{"formula": "MoTe2", "case": "sheet", "xc": "HSE06", "calculated largest spacing between adjacent energy levels near the Fermi level [eV]": 1.732, "calculated energy gap between occupied and unoccupied states [eV]": 1.732}
{"formula": "rutile germanium dioxide", "case": "(100)-oriented surface, 6.6 Å thick", "xc": "PBEsol", "valence band maximum below the vacuum level [eV]": 8.48}